HfTa2Mo2C5 [C2/m] by PBE (remark: doubtful) => density of electronic states g(E) within roughly 0.2 eV on either side of the Fermi level 0.284 states/eV per atom
In2GaTe2Se [P3m1, No. 156], neutral V_In (next to 6 Te), 24-atom cell, from the pure elements by PBEsol => defect formation energy 0.4 eV